Ga dangling bond (backed by three N) with added F near the interface of SiO2 on the polar faces of Al0.25Ga0.75N, interface 1: metal-face Al$_{0.25}$Ga$_{0.75}$N(0001)/SiO$_{2}$, 0.5 Å into Al$_{0.25}$Ga$_{0.75}$N / HISS (remark: one site in one model; a lower structure may be missing; the passivant doesn't stay bonded at the defect; the defect moves or rebonds away from this site; the same calculation in HSE06 missed its lab check) / transition level above valence band of Al0.25Ga0.75N (0/-1) 4.25 eV